{"compound": "reaction Ni(iPr-dad)* + O* → Ni* + CH3CH(CH3)NCH(O)CHNCH(CH3)CH3* on Ni(111)", "system": "iPr-dad: 1,4-diisopropyl-1,4-diazabutadiene", "method": "harmonic transition-state theory on RPBE//rev-vdW-DF2", "remark": "the saddle is only one stage's, and another may be higher; DFT didn't follow the whole path", "lg(kf/s⁻¹) at 200 °C, site-normalised, unit coverages": -7.1, "lg(kf/s⁻¹) at 300 °C, site-normalised, unit coverages": -3.5, "lg(kf/s⁻¹) at 400 °C, site-normalised, unit coverages": -1.0, "log10 of the site-normalized backward rate constant in s⁻¹ at unit coverages, 300 °C": 9.6}
{"compound": "alpha-Al2O3", "space_group": "R-3c", "system": "F on O's site next to interstitial H, net spin 1 μB at charge -1 and 0 μB at charge -2, in a metastable form at charge -1", "method": "DD-r2SCAN", "remark": "one charge is never the lowest (negative U); it has rearranged away from the named sites; such values missed their lab check", "FWHM at 0 K of the luminescence from hole capture by a centre of charge -2 [eV]": 0.78}